{"formula": "the reaction Ni(tmeda)Cl2* + Al(CH3)3* → Ni(tmeda)Cl* + Al(CH3)3Cl* on Ni(111)", "case": "tmeda: tetramethylethylenediamine", "xc": "RPBE//rev-vdW-DF2", "remark": "the path may rise further; only an estimate, as no saddle converged", "activation barrier from the separately adsorbed reactants [eV]": 0.06}
{"formula": "atomic fluorine adsorbed on the Si-terminated (112) surface of tetragonal WSi2 with 14.5 preadsorbed silicon atoms per nm²", "case": "lateral cell area: 1.24 nm²", "xc": "rev-vdW-DF2", "remark": "the surface itself rearranges; the search may have missed a lower arrangement of the layer", "net Bader charge on the adsorbate [e]": -0.86, "work function change on adsorption [eV]": 0.18, "highest harmonic wavenumber of the adsorbate [cm-1]": 616}
{"formula": "TiSi2", "sg": "Fddd, No. 70", "case": "Cr dopant on a Ti site", "xc": "optB86b-vdW on r2SCAN geometries", "remark": "not checked against measurements", "solution energy (against bulk Cr and bulk Ti) [eV]": 1.00}
{"formula": "amorphous In-Ga-Zn oxide (In:Ga:Zn = 1:4:1)", "case": "O atom (bonded to 1 In and 2 Ga; 2.98 Å from the defect) at interstitial H (charge -1; as H on metal; nearest metals Ga at 1.8 Å, In at 1.9 Å, Ga at 2.2 Å, Ga at 3.2 Å and Ga at 3.3 Å)", "xc": "r2SCAN", "remark": "such values missed their lab check; a learned potential made the glass; usually not the lowest form at this charge; includes a lasting rearrangement of the glass", "quadrupole coupling C_Q of ¹⁷O [MHz]": -5.90, "field-gradient asymmetry η": 0.75}
{"formula": "SiH2CH3 adsorbed on the mixed nickel/silicon-terminated (111) face of NiSi already covered with 6.9 chlorine atoms per square nanometer", "case": "lateral cell area: 1.16 nm²", "xc": "RPBE//rev-vdW-DF2", "remark": "the same calculation in rev-vdW-DF2 missed its lab check on clean surfaces", "formation energy (against CH4(g), SiH4(g) and H2(g)) [eV]": 0.66, "change in adsorption energy from the clean surface (positive if weaker) [eV]": 0.81}
{"formula": "the reaction RhF3* → RhF2* + F* on Al/Rh-terminated RhAl(110) precovered with 3.0 Cl per nm²", "case": "1.01 nm² cell", "xc": "harmonic transition-state theory on optB88-vdW//rev-vdW-DF2", "remark": "the same calculation in rev-vdW-DF2 missed its lab check on clean surfaces' barriers; the saddle has no imaginary mode on a rigid slab; the saddle is mainly another motion than the bond's breaking; further bonds break past the saddle", "log10 of the forward rate constant in s⁻¹ (200 °C)": 10.1, "log10 of the forward rate constant in s⁻¹ (300 °C)": 10.8, "log10 of the forward rate constant in s⁻¹ (400 °C)": 11.3, "log10 of the backward rate constant in s⁻¹ (300 °C, per site at unit coverages)": 7.2}
{"formula": "W(110)/a-Al2O3/W(110) MIM structure with 6.2 added oxygen atoms per nm²", "case": "added N atom (bonded to 1 Al at 1.84 Å and 3 W at 2.04 to 2.13 Å; 1.2 Å outside the electrode's outer plane) at N on O's site (1.2 Å outside the electrode's outer plane) in a stack", "xc": "r2SCAN", "remark": "one small model of the interface; the stack has a lower, rebuilt form", "Bader charge of N (ground state) [e]": -1.75}
{"formula": "an O vacancy with added H near the interface of amorphous Al2O3 on β-Ga2O3(-201)", "case": "3.1 Å into the amorphous Al2O3 from interface 1", "xc": "r2SCAN", "remark": "one site in one model; not checked against measurements", "binding energy (positive if bound) relative to a free H atom (charge +1 before and after) [eV]": 3.98}